PbCdS2O6 in Pm, (001) biaxial strain, ε = +0.75%; PET-OMAD-S (machine-learned potential); volume: 14 Å³/atom
Pb2ZrHfO6 in P4mm; r2SCAN; electron effective mass: 0.33 m_e
Ru6PbGe in P-6m2; r2SCAN (remark: doubtful: it includes the strain energy of another functional's geometry); formation energy: 0.4 eV/atom
LiZnF3 in Cmcm, pressurized to 4 GPa; GLLB-SC; calculated band gap: 8.1 eV